formula, case, method, remark, molecular adsorption energy (negative if bound) [eV]
a-Al2O3 (7.2 OH/nm²), "H2 adsorbed on a full inhibitor layer of chlorotrimethylsilane (bound by SiMe3Cl + H* → SiC3H9* + HCl; 2.7 per nm²), 1.11 nm² of surface per supercell", optB88-vdW//r2SCAN+rVV10, r2SCAN+rVV10 missed its lab check on layers' densities and losses; one patch of a glass that a learned potential made; the slab has a lower form, -0.10
α-cristobalite SiO2(101) with 4.9 Si-H per nm², "butanethiol adsorbed, 1.63 nm² cell", HSE06-D3(BJ)//r2SCAN+rVV10, not checked against measurements, -0.50
bare W(110), "dimethylbis(methylcyclopentadienyl)hafnium adsorbed, 1.13 nm² cell", rev-vdW-DF2//r2SCAN+rVV10, this method missed its lab check on desorption; crowded by its periodic images; the adsorbed molecule has a nearly broken bond, -2.25
bare Ru(0001) surface, "(1,3-cyclohexadiene)(p-cymene)ruthenium adsorbed on a full inhibitor layer of aniline (bound by aniline → C6H6N* + ½ H2; 1.9 per nm²), less one molecule per cell,, 1.57 nm² of surface per supercell", optB88-vdW//r2SCAN+rVV10, not checked against measurements; crowded by its periodic images, -2.13
"hydroxylated monoclinic ZrO2(-111), with 4.5 bridging OH per nm²", "bis(ethylcyclopentadienyl)ruthenium adsorbed on a full inhibitor layer of bis(dimethylamino)dimethylsilane (bound by SiMe2(NMe2)2 + H* → SiC4H12N* + C2H7N; 2.3 per nm²), 1.33 nm² cell", optB88-vdW//r2SCAN+rVV10, not checked against measurements; the reference layer relaxed to a lower form, -0.78
clean TiN(100), "bis(tert-butylimido)bis(dimethylamido)molybdenum adsorbed on a full inhibitor layer of acetic acid (bound by AcOH → C2H3O2* + ½ H2; 5.6 per nm²), 1.78 nm² of surface per supercell", rev-vdW-DF2//r2SCAN+rVV10, not checked against measurements; its electronic state is in doubt, -0.48
a-HfO2 (6.7 OH/nm²), "tetrakis(dimethylamido)hafnium adsorbed on a full inhibitor layer of pyrrole (bound by pyrrole + OH* → C4H4N* + H2O; 3.3 per nm²), 1.19 nm² of surface per supercell", r2SCAN+rVV10, not checked against measurements; one patch of a glass that a learned potential made, -0.98
bare Cu(111), "(cyclopentadienyl)tris(dimethylamido)hafnium adsorbed on a full inhibitor layer of CF3COOH (bound by CF3COOH → C2O2F3* + ½ H2; 6.1 per nm²), 1.48 nm² cell", rev-vdW-DF2//r2SCAN+rVV10, "not checked against measurements; the adsorbed precursor is ionized, so this holds only at about one per cell", -0.99